PBEsol on HSE06 geometries predicts that the H-Ag pair (H$_{i}$–Ag$_{Si}$) in c-Si (charge +1, spin 1/2, about C1 symmetry, nucleus: Si with 4 Si at 2.35 to 2.36 Å, 3.75 Å from the atom with the most spin) has a net spin on the atom (in its Voronoi cell) of 0.033 electrons.